PBEsol gives SrCaSn2O6 (P4/mmm, No. 123) (remark: doubtful) a direction-averaged hole mass m_h (harmonic mean) of 0.997 m0.